Simulation summary

## SrPdPt in Imma, 1 + 1 superlattice
r2SCAN meta-GGA results
heat of formation: -0.8 eV/atom

## Mg2PbHgSe4 in P3m1, (2,2) superlattice
GGA-PBEsol results
heat of formation: -0.7 eV/atom

## SrGaSi in Pmna, 2 + 2 superlattice
GGA-PBE results
heat of formation: -0.4 eV/atom

## Sb3AlAs4 in Pmm2
MACE-MPA-0 (machine-learned potential) results
heat of formation: 0.0 eV/atom

## Cu4CoNiSn2 in Amm2, 1 + 1 superlattice
GGA-PBEsol results
remark: doubtful: it includes the strain energy of another functional's geometry
heat of formation: 0.0 eV/atom

## B1 table salt
BLYP results
heat of formation: -1.9 eV/atom
measured: formation enthalpy = -411 kJ/mol (298 K, bomb calorimetry)

## Re4S2Se5Te in P3m1
MS2 results
remark: doubtful: it includes the strain energy of another functional's geometry
heat of formation: -0.1 eV/atom

## molybdenum mononitride in P63/mmc
DFT-LDA results
heat of formation: -0.8 eV/atom
measured: MoN (phase not stated): formation enthalpy = -70 kJ/mol